{"compound": "rutile GeO2", "space_group": "P42/mnm", "system": "N on O's site, net spin 1 μB at charge 0 and 0 μB at charge -1", "method": "HISS", "remark": "such values missed their lab check", "vertical photoluminescence energy for electron capture at charge 0 [eV]": 0.79, "vertical excitation energy from the defect level to the CBM, initial charge state -1 [eV]": 3.37, "vertical optical emission energy, defect to valence band, charge -1 before capture [eV]": 1.67, "Franck-Condon photoionization energy for hole release from charge 0 [eV]": 4.25}
{"compound": "monoclinic ZrO2", "space_group": "P21/c", "system": "substitutional S on the O site (S_O), charge +3, spin 1/2, on the O site with 3 Zr at a mean 2.09 Å, about C1 symmetry, nucleus: O with 4 Zr at 2.07 to 2.30 Å, 2.61 Å from the atom with the most spin", "method": "HSE06", "remark": "this charge is never the stable one", "oxygen-17 hyperfine interaction tensor eigenvalue closest to zero [MHz]": -2.18, "intermediate-magnitude principal value of the ¹⁷O hyperfine tensor [MHz]": -2.32, "¹⁷O A-tensor eigenvalue of largest magnitude [MHz]": -10.0, "core-polarization contribution to the ¹⁷O isotropic hyperfine coupling constant [MHz]": 1.90}
{"compound": "Si at the Σ5 (210)[001] symmetric tilt grain boundary in fcc Al", "system": "1.12 solute atoms per nm²", "method": "PBEsol", "remark": "the same calculation in r2SCAN missed its lab check", "segregation energy at the most favorable segregation site, referenced to the lowest-energy bulk Al site (negative means segregation is favorable) [eV]": -0.26}
{"compound": "pristine Ge(001)(2×1)", "system": "band of the antisymmetric Si-Cl stretch of Cl bonded to Si (mixed with the bend of GeH bonded to three Ge; 2 modes per cell) at the reacting site after the step SiH2Cl2(g) → SiHCl2* + H* (at the two atoms of one dimer (bare Ge and bare Ge)), 2.6 nm² cell", "method": "r2SCAN+rVV10", "remark": "not checked against measurements; the product may have lower forms", "IR band intensity per simulation cell (electric field along the surface normal) [km/mol]": 0.0}
{"compound": "Rh", "space_group": "Fm-3m", "system": "cleavage along a (111) plane doped with W at Rh sites, 4.0 W per nm² or 1 per 4 primitive cells of the plane, neutral cell, cut between atomic planes 2.19 Å apart, with W on the relaxed surface after cleaving", "method": "r²SCAN", "remark": "r2SCAN probably overstates the clean faces' magnetism", "vacuum work function (of the face with W) [eV]": 5.2}
{"compound": "S_O near the a-HfO2/monolayer MoS2 interface", "system": "1.2 Å into the amorphous HfO2 from interface 1, at a site bonded to 3 Hf", "method": "HSE06+D3(BJ)", "remark": "one site in one model", "net spin magnetic moment in charge state +2 [μB]": 0.00, "distance from the S atom to its nearest bonded neighbor, O, in the +2 charge state [Å]": 1.690, "partial charge of the sulfur atom from intrinsic atomic orbitals, charge state +2 [e]": 0.02}
{"compound": "bare Pt(111)", "system": "Cl atom (in Cl4Ta; bonded to Ta, and to Pt of the surface; one of 2 alike) of the adsorbed product of the step TaCl5 → TaCl4* + Cl*, coverage 0.94 per nm²", "method": "r2SCAN on r2SCAN+rVV10 geometries", "remark": "the program warned about the relaxation's electronic state; the product may have lower forms", "Cl Bader charge (ground state) [e]": -0.45, "QTAIM charge of Cl in the presence of the core hole, including the hole's charge [e]": 0.01, "number of electrons gained by the adsorbate on core-hole formation from Bader analysis, which overestimates the charge transfer": 0.66, "spread of the Cl 2p3/2 initial-state shifts across like atoms (highest minus lowest) [eV]": 0.28}
{"compound": "reaction 1/2 [ScCl3]2(g) + 5/2 SiH3CH3(g) → ScSi(s) + 3/2 SiCl2(g) + 5/2 H2(g) + 5/2 CH4(g)", "method": "RPBE//rev-vdW-DF2", "remark": "this method missed its lab check, putting depositions too far uphill", "ZPE-uncorrected reaction energy (electronic energies only) [eV]": 2.63, "ΔG at 200 °C with each gas at 1 bar [eV]": 0.72, "ΔG at 300 °C with each gas at 1 bar [eV]": 0.34, "ΔG at 400 °C with each gas at 1 bar [eV]": -0.04}
{"compound": "N replacing O, plus added H, near the interface of an amorphous Al2O3 layer on amorphous InGaZn4O7", "system": "2.2 Å into the amorphous InGaZn4O7 from interface 1", "method": "HSE06", "remark": "one site in one model; includes a wider rearrangement of the stack; the passivant doesn't stay bonded at the defect; an unsure charge correction; its depth differs with its charge; not checked against measurements", "E_b(H) at E_F = E_V of a-InGaZn4O7 (vs. free H atom, E_b > 0 means bound) [eV]": 4.77}
{"compound": "inward F diffusion step at the Ti5Si3(0001) surface terminated by Si and Ti", "system": "the most weakly bound atom of an adsorbed layer of 10.4 F atoms/nm² (5 per cell), with the others left on the surface, from its most stable site up to 2.15 Å deep to that 2.15 to 4.3 Å deep", "method": "r2SCAN+rVV10 on rescaled rev-vdW-DF2 geometries", "remark": "not checked against measurements; the slab may have a lower magnetic state", "overall energy barrier without zero-point correction [eV]": 1.46}
{"compound": "rutile SnO2", "space_group": "P42/mnm", "system": "Hf–vacancy complex (Hf_Sn–V_Sn), in the lowest form on its migration path", "method": "PBEsol", "remark": "depends on the cell's size; not checked against measurements", "relaxation volume in charge state -4 with the Fermi level at the valence band maximum [Å3]": 13.2, "defect relaxation volume in charge state -4 at E_F = E_CBM [Å3]": -21.1}
{"compound": "Ta2N", "space_group": "P-3m1", "system": "free-standing 0.71 nm thick (10-10) film, 8 atomic layers, both faces Ta-terminated and cut 0.89 Å above the next Ta layer, 300 K, current along [1-210], by projection on atomic spheres", "method": "r²SCAN", "remark": "magnetic here, unlike the bulk, perhaps spuriously; functionals differ widely on its moments", "relative contribution of atomic layer 1 from the top (tantalum) to the ballistic conductance [%]": 23.2, "relative contribution of atomic layer 2 from the top (tantalum) to the ballistic conductance [%]": 15.8, "relative contribution of atomic layer 3 from the top (nitrogen) to the ballistic conductance [%]": 1.8, "relative contribution of atomic layer 4 from the top (tantalum) to the ballistic conductance [%]": 9.2}
{"compound": "fluorinated monoclinic HfO2(001), 7.6 nm⁻² bridging F, then 5.7 nm⁻² O swapped for 2 F each", "system": "recoil ejection of F from the surface, kick along the outward normal to the F atom, which has 3 F-Hf bonds to the surface and lies 2.37 Å below the highest atom, 1.06 nm² cell at 0 K, one trajectory after a recoil of 16.62 eV", "method": "r2SCAN molecular dynamics", "atomic-sphere magnetic moment of the F at t = 4.18 fs [μB]": 0.00, "atomic-sphere magnetic moment of the F at t = 8.55 fs [μB]": 0.00, "atomic-sphere magnetic moment of the F at t = 12.65 fs [μB]": 0.00, "atomic-sphere magnetic moment of the F at t = 18.45 fs [μB]": 0.00, "atomic-sphere magnetic moment of the F at t = 25.92 fs [μB]": 0.00, "atomic-sphere magnetic moment of the F at t = 34.25 fs [μB]": 0.00}
{"compound": "(11-21)/[1-100] STGB of close-packed hexagonal Ti", "system": "pulled along its normal at 0 K with the lateral lattice held, 36-site bicrystal 5.1 Å across at its narrowest with boundaries 13 Å apart, 520 eV cutoff, strain counted from the clean bicrystal's length, tension positive", "method": "r²SCAN", "remark": "a lower structure of the boundary may exist; the cell's two boundaries interact", "normal stress σ_n (ε = 18%) [GPa]": 16.9, "normal stress σ_n (ε = 21%) [GPa]": 17.7, "normal stress σ_n (ε = 24%) [GPa]": 18.5, "normal stress σ_n (ε = 24.75%) [GPa]": 18.7, "normal stress σ_n (ε = 25.5%) [GPa]": 17.6, "normal stress σ_n (ε = 27%) [GPa]": 17.0}
{"compound": "O transport along the coincidence interface of Ir(111) with α-Al2O3(0001), Al-terminated", "system": "matched at 3:1 surface cells, rotated by 30°, Al2O3 strained by -1.1% and -1.1%", "method": "PBEsol", "remark": "the same calculation in r2SCAN missed its lab check; an idealized interface; the cell's two interfaces act on each other across the thin layer", "ΔE_seg (reference: most stable solute site in bulk Ir, negative = segregation favored) [eV]": -1.86}
{"compound": "zinc blende SiGe", "space_group": "F-43m", "system": "Mn interstitial defect (Mn_i), an ordered alloy, charge +2, spin 5/2, about Td symmetry, nucleus: Si with 4 Ge at 2.40 Å, 6.07 Å from the atom with the most spin, mean of 12 alike", "method": "HSE06", "atomic spin population (Voronoi partitioning) [electrons]": 0.004, "PAW-sphere p spin population of the atom [electrons]": 0.002}
{"compound": "H:Si(100)-2×1 with both atoms of every dimer singly terminated", "system": "reaction Si-H* + InEt3 → Si-InEt2* + C2H6 (ligand exchange on a hydrogen-ended surface), 1.18 nm² cell", "method": "HSE06-D3(BJ)//r2SCAN+rVV10", "remark": "its k-points omit Γ, so the gap may be too wide", "E_LUMO − E_vac of the slab after reaction, with any gaseous byproduct removed [eV]": -3.11}
{"compound": "reaction CoCp(CO)2* → Co(CO)2* + (Cp)* on Co/Si-terminated CoSi(100) precovered with 6.4 Cl per nm²", "system": "1.56 nm² cell", "method": "harmonic transition-state theory on r2SCAN+rVV10//rev-vdW-DF2", "remark": "the same calculation in rev-vdW-DF2 missed its lab check on clean surfaces' barriers; the surface itself rearranges; the energy of spin polarization is rev-vdW-DF2's; the layer rearranges into a higher form than its reference, and a lower one may exist; DFT didn't follow the whole path; the slab's lower magnetic state isn't used; may be too fast, as any rise to the separated fragments isn't counted", "decadic logarithm of the forward rate coefficient in s⁻¹ at 200 °C": -6.3, "decadic logarithm of the forward rate coefficient in s⁻¹ at 300 °C": -2.9, "decadic logarithm of the forward rate coefficient in s⁻¹ at 400 °C": -0.5}
{"compound": "O-vacancy defect near the HfO2(100) (orthorhombic)/Al2O3 (amorphous) interface", "system": "0.1 Å into the orthorhombic HfO2 from interface 2, at a site bonded to 1 Al + 2 Hf", "method": "TASK", "remark": "one site in one model; includes a wider rearrangement of the stack; the same calculation in HSE06 missed its lab check", "position of the 0/-2 level above the valence-band top of orthorhombic HfO2 [eV]": 5.22}
{"compound": "GaN(10-10) passivated by one NH2 on each outermost Ga and one H on each outermost N, after replacing 4.1 NH2 per nm² by F", "system": "0.99 nm² cell", "method": "r2SCAN+rVV10", "highest occupied state of the slab's upper half relative to the vacuum level [eV]": -6.62, "vacuum-referenced CBM projected on the upper half of the slab [eV]": -4.01}
{"compound": "gaseous Be(OH)", "system": "name: hydroxoberyllium", "method": "binary-encounter-Bethe (BEB) theory on Hartree-Fock orbitals with an ωB97M-V threshold", "remark": "this method missed its lab check", "maximum total electron-impact ionization cross section [Å²]": 3.82}
{"compound": "non-crystalline Ga-Zn oxide of metal composition Ga:Zn = 1:5", "system": "Zn atom (bonded to 4 O; 3.04 Å from the defect) at an O vacancy holding one H (charge +1; as H on metal; the missing O was bonded to 1 Ga and 2 Zn; nearest metals Zn at 1.7 Å, Zn at 1.8 Å, Ga at 2.9 Å, Zn at 3.0 Å and Zn at 3.5 Å)", "method": "r²SCAN", "remark": "not checked against measurements; a learned potential made the glass; without the cell's charged background, about 0.2 eV higher per unit of positive charge; with the core hole its sign may differ", "initial-state Zn 1s binding energy relative to the average for zinc in the defect-free film [eV]": 0.09, "defect-induced initial-state shift in the Zn 1s binding energy of the same atom [eV]": -0.06}
{"compound": "anatase TiO2", "space_group": "I41/amd", "system": "substitutional Co on the Ti site (Co_Ti), charge -1, spin 2, about Cs symmetry, nucleus: Ti with 6 O at 1.92 to 1.99 Å, 3.7 Å from the atom with the most spin", "method": "r2SCAN on HSE06 geometries", "remark": "hardly checked against measurements for such a metal; in a test radical the isotropic part was over 25% off the all-electron value", "⁴⁷Ti Fermi contact term a_iso [MHz]": -1.42, "axial component of the ⁴⁷Ti hyperfine tensor, (A∥ − a_iso)/2 [MHz]": -0.36}
{"compound": "4H-SiC", "system": "substitutional Ga on the Si site (Ga_Si), 4H polytype, hexagonal (h) Si site, charge -1", "method": "PBEsol (partly with r2SCAN force constants) + T-matrix", "remark": "not checked against measurements; the defect's scattering is probably a little low; a charged defect's resonance can depend on the cell's size; from a small supercell, whose images affect the defect strongly", "ν_res, lowest resonant scattering frequency of phonons, sharp or broad, from phase shifts [THz]": 5.8}